First-principles data

r2SCAN meta-GGA gives TiLi2F6 (Fm-3m) (remark: doubtful) a hole mass (harmonic mean over directions) of 3.058 m_e.
DFT (PBEsol) predicts that LaKSe2 (P63/mmc) has a static dielectric constant of 12.6.